DFT results

Task: estimate the HSE06 result for near-interface Sn_Zn plus H in an a-Al2O3/a-InGaZn4O7 stack (2.3 Å into the amorphous InGaZn4O7 from interface 1) (remark: one site in one model; one charge is only metastable; the glass itself may hold the carrier; this method missed its lab check).
Answer: Et − Ev (+3/+2), a-InGaZn4O7 3.04 eV and Et − Ev (+3/+1), a-InGaZn4O7 2.60 eV

Task: estimate the HISS result for near-interfacial V_O in an amorphous HfO2/InGaZn4O7 bilayer, both layers amorphous (5.1 Å into the amorphous InGaZn4O7 from interface 2, at a site bonded to 2 Ga + 2 Zn) (remark: one site in one model; one charge is only metastable; the glass itself may hold the carrier; the defect moves or rebonds away from this site; a lower structure may be missing; the same calculation in HSE06 missed its lab check).
Answer: Et − Ev (+2/0), a-InGaZn4O7 3.74 eV